{"compound": "K₆IBr₃Cl₂", "space_group": "#12", "method": "r2SCAN+rVV10", "electric field gradient Vzz at I [×10²¹ V/m²]": -2.69, "EFG asymmetry parameter η at the I site": 0.03, "magnitude of the I quadrupole coupling constant [MHz]": 44.8, "position of the highest-frequency peak in the iodine NQR spectrum [MHz]": 13.4, "electric field gradient Vzz at Cl [×10²¹ V/m²]": 0.194, "EFG asymmetry parameter η at the Cl site": 0.18}
{"compound": "EuSnSi₃O₉", "space_group": "#188", "method": "r²SCAN", "formation enthalpy [eV per atom]": -2.85}